Simulation summary

Calculations on Ba4BiPBr2 (P2/m) with r²SCAN+rVV10 yield a nearest-neighbour bond length d(Ba–P) of 3.21 angstrom, a nearest-neighbour bond length d(Ba–Bi) of 3.38 angstrom and a nearest-neighbour bond length d(Ba–Br) of 3.45 angstrom. With DFT (r2SCAN), we obtain for Ca2RhAg (P4/mmm, no. 123) a nearest-neighbour bond length d(Ca–Rh) of 2.95 angstrom and a nearest-neighbour bond length d(Ca–Ag) of 3.19 angstrom. With DFT (r2SCAN), we obtain for AuRh2Te4 (C2/m, no. 12) a nearest-neighbour bond length d(Rh–Te) of 2.66 angstrom and a nearest-neighbour bond length d(Au–Rh) of 2.88 angstrom. With DFT (r2SCAN), we obtain for ZrCoIrAl (F-43m, no. 216) a nearest-neighbour bond length d(Co–Al) of 2.70 angstrom, a nearest-neighbour bond length d(Zr–Co) of 2.70 angstrom and a nearest-neighbour bond length d(Zr–Ir) of 2.70 angstrom. Calculations on CaCu2Zn2 (I4/mmm, no. 139) with DFT (r2SCAN) yield a Cu–Cu nearest-neighbor distance of 2.39 angstrom, a nearest-neighbour bond length d(Cu–Zn) of 2.48 angstrom and a nearest-neighbour bond length d(Ca–Cu) of 3.11 angstrom. Calculations on SrPt4Sn (F-43m, no. 216) with DFT (r2SCAN) yield a Pt–Pt nearest-neighbor distance of 2.71 angstrom, a nearest-neighbour bond length d(Pt–Sn) of 3.19 angstrom and a nearest-neighbour bond length d(Sr–Pt) of 3.19 angstrom. Calculations on YSc2Rh (Immm, no. 71) with DFT (r2SCAN) yield a nearest-neighbour bond length d(Sc–Rh) of 2.69 angstrom and a nearest-neighbour bond length d(Y–Rh) of 3.06 angstrom. With DFT (r2SCAN), we obtain for Sc2MgIn5 (Amm2, no. 38) a nearest-neighbour bond length d(Mg–In) of 3.10 angstrom, a nearest-neighbour bond length d(Sc–In) of 3.11 angstrom and an In–In nearest-neighbor distance of 3.12 angstrom.